Relaxed structures from a DFT study of K on Ga's site in Ga2O3 (C2/m)

They can include metastable forms and reference structures, such as a clean host or a free molecule. Learned potentials proposed many of the starting structures, and made any amorphous part.

A periodic cell (Ga67KO102, charge -1, net moment 1 μB), relaxed in HSE06:
170
Lattice="-3.3507 -4.5598 -11.2842 -1.3888 -12.1593 5.641 -10.8679 6.0797 -5.6454" pbc="T T T"
Ga -13.519 1.51 -15.271
O -13.04 -4.572 -13.5
O -13.067 -1.524 -13.498
O -13.046 1.523 -13.5
Ga -10.171 -0.005 -12.953
Ga -10.18 -3.052 -12.948
O -9.175 -4.565 -12.679
O -9.2 -1.533 -12.649
Ga -13.388 -6.092 -12.343
Ga -13.401 -3.047 -12.345
Ga -13.404 0.004 -12.34
O -11.499 -6.103 -11.659
O -5.375 -4.557 -11.663
O -11.531 -3.035 -11.665
O -11.52 -0.008 -11.657
O -7.421 -6.083 -10.96
O -13.554 -7.606 -10.946
O -13.57 -4.561 -10.948
O -7.438 -3.059 -10.904
O -13.584 -1.517 -10.936
Ga -11.716 -10.668 -10.27
Ga -11.695 -4.539 -10.264
Ga -5.512 -3.03 -10.253
Ga -11.677 -7.598 -10.229
Ga -5.545 -6.077 -10.225
Ga -11.697 -1.513 -10.246
Ga -11.704 1.523 -10.234
O -9.804 -4.524 -9.995
O -3.626 -6.094 -9.928
O -9.791 -1.524 -9.913
O -9.795 1.505 -9.919
Ga -8.813 -9.173 -9.807
O -9.726 -7.597 -9.77
Ga -8.754 -5.998 -9.655
Ga -8.788 -3.041 -9.598
Ga -8.809 -0.008 -9.605
O -12.04 -12.175 -9.083
O -12.073 -9.158 -9.143
O -5.89 -7.601 -9.054
O -12.079 -6.047 -9.141
O -5.772 -4.532 -9.119
O -12.051 -3.025 -9.09
O -5.859 -1.525 -9.074
O -12.043 0.004 -9.081
O -12.022 3.053 -9.077
O -7.991 -9.584 -8.134
O -8.056 -5.631 -8.063
O -8.358 -12.225 -7.815
O -8.347 -2.939 -7.835
O -8.335 0.026 -7.84
Ga -5.434 -13.685 -7.304
Ga -5.427 -10.656 -7.286
Ga -11.702 -9.154 -7.344
Ga -5.391 -7.596 -7.266
Ga -11.689 -6.038 -7.342
Ga -5.468 -4.557 -7.322
Ga -11.575 -3.028 -7.316
Ga -5.437 -1.52 -7.295
Ga -11.582 0.011 -7.308
Ga -11.56 3.047 -7.309
O -10.576 -10.619 -7.067
O -10.61 -4.561 -7.058
O -4.431 -12.173 -7.033
O -4.423 -9.147 -7.045
O -10.939 -7.6 -7.048
K -8.651 -7.649 -6.984
O -4.43 -6.053 -7.04
O -4.451 -3.039 -7.016
O -10.604 -1.502 -7.007
O -10.588 1.523 -7.011
O -10.574 4.561 -7.022
Ga -8.676 -13.733 -6.655
Ga -8.662 -4.525 -6.698
Ga -2.564 -3.049 -6.675
Ga -8.682 -1.484 -6.669
Ga -8.669 1.536 -6.691
Ga -8.686 -10.767 -6.568
O -6.763 -13.7 -5.997
O -6.745 -10.719 -5.99
O -12.967 -9.176 -5.975
O -12.963 -6.026 -5.97
O -6.735 -4.49 -5.984
O -6.769 -1.486 -5.997
O -6.774 1.525 -6.001
O -6.526 -7.619 -5.834
O -2.722 -4.576 -5.281
O -8.838 -2.977 -5.28
O -2.7 -1.517 -5.278
O -8.835 0.014 -5.277
O -8.832 3.027 -5.287
O -8.836 -12.242 -5.243
O -8.785 -9.383 -5.204
O -8.79 -5.857 -5.222
Ga -6.897 -12.168 -4.568
Ga -6.932 -9.113 -4.592
Ga -13.042 -7.597 -4.611
Ga -6.953 -6.092 -4.621
Ga -6.935 -3.04 -4.607
Ga -6.936 -0.003 -4.598
Ga -6.952 3.03 -4.6
O -4.986 -15.192 -4.288
O -4.983 -12.179 -4.263
O -11.125 -7.599 -4.274
O -11.186 -4.546 -4.27
O -5.019 -3.018 -4.252
O -11.182 -1.512 -4.258
O -5.027 0.007 -4.263
O -11.163 1.509 -4.265
O -5.006 -9.153 -4.216
O -5.032 -6.066 -4.211
Ga -3.993 -13.69 -3.969
Ga -4.009 -10.655 -3.964
Ga -10.157 -9.143 -4.009
Ga -4.065 -7.602 -3.993
Ga -10.145 -6.054 -4.018
Ga -4.055 -4.551 -3.985
Ga -10.18 -3.039 -3.997
Ga -4.03 -1.506 -3.984
Ga -10.17 -0.008 -3.98
Ga -10.165 3.029 -3.987
O -7.215 -10.665 -3.415
O -7.334 -7.604 -3.415
O -7.237 -4.536 -3.432
O -7.27 -1.52 -3.439
O -7.288 1.512 -3.438
O -3.559 -13.686 -2.189
O -3.568 -10.649 -2.184
O -9.732 -9.123 -2.216
O -3.584 -7.602 -2.208
O -9.719 -6.069 -2.221
O -3.558 -4.55 -2.219
O -9.706 -3.043 -2.225
O -3.563 -1.517 -2.217
O -3.583 1.504 -2.197
Ga -6.828 -7.592 -1.665
Ga -6.813 -4.553 -1.677
Ga -6.811 -1.527 -1.671
Ga -6.808 -10.637 -1.644
O -5.83 -12.164 -1.352
O -5.83 -6.075 -1.359
O -11.958 -4.559 -1.389
O -5.837 -9.107 -1.35
O -5.825 -3.04 -1.319
Ga -10.055 -7.595 -1.086
Ga -3.913 -6.081 -1.082
Ga -10.045 -4.558 -1.066
Ga -3.898 -3.03 -1.074
Ga -3.939 -12.163 -1.023
Ga -3.931 -9.117 -1.043
Ga -3.91 -0.013 -1.044
O -2.05 -9.099 -0.362
O -8.18 -7.608 -0.375
O -2.045 -6.074 -0.351
O -8.144 -4.551 -0.37
O -2.024 -3.039 -0.352
O -10.23 -6.096 0.333
O -4.068 -4.554 0.303
O -4.114 -10.61 0.378
O -4.102 -7.584 0.38
Ga -2.219 -7.607 1.036
Ga -2.221 -10.636 1.057
Ga -2.197 -4.545 1.053
O -6.458 -6.12 1.329
O -6.436 -9.12 1.386
Ga -5.441 -10.631 1.676
Ga -5.438 -7.613 1.688
O -2.547 -12.167 2.207
O -2.564 -9.112 2.212
O -2.582 -6.073 2.219
Ga -2.076 -12.159 3.971

A periodic cell (Ga67KO102, charge -2), relaxed in HSE06:
170
Lattice="-3.3507 -4.5598 -11.2842 -1.3888 -12.1593 5.641 -10.8679 6.0797 -5.6454" pbc="T T T"
Ga -13.469 1.512 -15.256
O -13.073 -4.567 -13.499
O -13.052 -1.521 -13.494
O -13.042 1.515 -13.471
Ga -10.184 -3.056 -12.956
Ga -10.315 -0.049 -12.992
O -9.215 -4.584 -12.65
O -9.225 -1.519 -12.694
Ga -13.425 -6.092 -12.349
Ga -13.418 -3.043 -12.337
Ga -13.435 -0.009 -12.317
O -11.544 -6.08 -11.672
O -11.535 -3.058 -11.659
O -5.369 -4.594 -11.639
O -11.585 -0.057 -11.615
O -13.581 -7.598 -10.951
O -7.441 -6.102 -10.905
O -13.595 -4.563 -10.937
O -7.442 -3.113 -10.91
Ga -11.702 -7.582 -10.275
Ga -5.509 -6.067 -10.258
Ga -11.7 -4.555 -10.255
Ga -11.653 1.517 -10.256
Ga -11.659 -10.644 -10.23
Ga -5.527 -3.039 -10.232
Ga -11.706 -1.52 -10.239
O -9.811 -7.567 -9.996
O -3.591 -6.072 -9.926
O -9.791 -4.563 -9.92
O -9.806 -1.539 -9.91
O -9.736 1.514 -9.92
O -9.732 -10.64 -9.797
Ga -8.766 -0.034 -9.651
Ga -8.768 -9.054 -9.65
Ga -8.793 -6.085 -9.603
Ga -8.793 -3.045 -9.634
O -12.09 -12.2 -9.147
O -12.089 -9.085 -9.149
O -5.763 -7.57 -9.122
O -12.051 -6.066 -9.097
O -5.862 -4.562 -9.081
O -12.055 -3.039 -9.093
O -5.826 -1.549 -9.051
O -12.029 0.011 -9.078
O -12.022 3.026 -9.08
O -8.052 -12.63 -8.064
O -8.05 -8.656 -8.07
O -8.335 -3.012 -7.856
O -8.348 -0.004 -7.856
O -8.345 -5.976 -7.841
Ga -11.7 -9.075 -7.352
Ga -5.419 -10.643 -7.266
Ga -5.465 -7.6 -7.325
Ga -11.569 -6.069 -7.324
Ga -5.436 -4.558 -7.305
Ga -11.583 -3.029 -7.325
Ga -5.417 -1.519 -7.287
Ga -11.569 0.004 -7.308
Ga -11.555 3.038 -7.314
O -10.97 -10.642 -7.057
O -10.609 -7.605 -7.062
O -4.443 -12.188 -7.045
O -4.439 -9.101 -7.043
O -4.452 -6.077 -7.02
O -10.598 -4.541 -7.031
O -4.442 -3.046 -6.987
O -10.588 -1.518 -7.027
O -10.576 1.517 -7.024
O -10.568 4.557 -7.029
K -8.68 -10.643 -6.92
Ga -8.658 -13.725 -6.689
Ga -8.654 -7.559 -6.698
Ga -8.68 -4.517 -6.68
Ga -2.553 -3.04 -6.662
Ga -8.672 -1.507 -6.699
Ga -8.668 1.52 -6.721
O -6.728 -13.763 -5.976
O -12.966 -9.063 -5.971
O -6.728 -7.526 -5.984
O -12.911 -6.066 -6.016
O -6.766 -4.521 -6.005
O -6.773 -1.516 -6.005
O -6.792 1.506 -6.02
O -6.525 -10.646 -5.816
O -2.73 -7.615 -5.279
O -8.822 -6.019 -5.291
O -2.701 -4.554 -5.273
O -8.836 -3.025 -5.287
O -2.725 -1.489 -5.26
O -8.829 -0.012 -5.292
O -8.837 3.02 -5.307
O -8.785 -12.432 -5.184
O -8.784 -8.855 -5.189
Ga -6.945 -12.159 -4.601
Ga -6.95 -9.127 -4.603
Ga -13.086 -7.601 -4.588
Ga -6.926 -6.08 -4.608
Ga -6.936 -3.041 -4.606
Ga -6.947 -0.007 -4.604
Ga -6.96 3.012 -4.625
O -4.99 -15.224 -4.253
O -11.183 -7.594 -4.272
O -5.013 -6.05 -4.257
O -11.141 -4.581 -4.301
O -5.027 -3.026 -4.26
O -11.148 -1.52 -4.294
O -5.046 0.01 -4.262
O -11.137 1.51 -4.292
O -5.015 -12.19 -4.208
O -5.027 -9.099 -4.209
Ga -4.024 -13.695 -3.968
Ga -4.072 -10.641 -3.988
Ga -10.149 -9.102 -4.01
Ga -4.054 -7.584 -3.97
Ga -10.157 -6.099 -4.003
Ga -4.028 -4.539 -3.973
Ga -10.186 -3.051 -3.991
Ga -4.056 -1.499 -3.961
Ga -10.162 -0.008 -3.99
Ga -10.161 3.032 -3.986
O -7.337 -10.643 -3.409
O -7.218 -7.567 -3.418
O -7.272 -4.556 -3.446
O -7.291 -1.529 -3.445
O -7.314 1.498 -3.444
O -3.573 -13.687 -2.185
O -3.589 -10.64 -2.205
O -9.725 -9.114 -2.217
O -3.567 -7.584 -2.205
O -9.707 -6.087 -2.226
O -3.567 -4.561 -2.206
O -9.704 -3.053 -2.224
O -3.589 -1.542 -2.193
O -3.613 1.412 -2.181
Ga -6.826 -10.634 -1.663
Ga -6.8 -7.594 -1.657
Ga -6.82 -4.567 -1.676
Ga -6.84 -1.539 -1.669
O -5.826 -9.121 -1.371
O -11.959 -4.569 -1.391
O -5.832 -3.047 -1.396
O -5.836 -12.15 -1.347
O -5.826 -6.07 -1.327
Ga -3.917 -9.116 -1.054
Ga -10.043 -7.6 -1.061
Ga -10.054 -4.573 -1.063
Ga -3.93 -12.15 -1.04
Ga -3.909 -6.077 -1.041
Ga -3.915 -3.053 -1.04
Ga -3.945 -0.043 -1.009
O -2.041 -9.118 -0.383
O -8.152 -7.591 -0.377
O -2.025 -6.076 -0.35
O -8.159 -4.577 -0.385
O -2.023 -3.039 -0.379
O -4.077 -7.596 0.333
O -10.202 -6.085 0.337
O -4.073 -4.558 0.332
O -4.091 -10.629 0.38
Ga -2.186 -10.657 1.024
Ga -2.204 -7.602 1.061
Ga -2.191 -4.56 1.06
O -6.46 -9.154 1.303
Ga -5.417 -7.667 1.64
Ga -5.431 -10.629 1.692
O -2.547 -12.162 2.206
O -2.422 -9.153 2.165
O -2.528 -6.08 2.225
Ga -2.081 -12.164 3.978
Ga -2.115 -9.133 3.963
